{"compound": "InGa2SbBi2", "space_group": "P3m1", "system": "Si substituting for Ga (next to 4 Bi), 1 in 8", "method": "DFT (LDA)", "DOS within ~0.4 eV of E_F [states/eV per atom]": 0.147}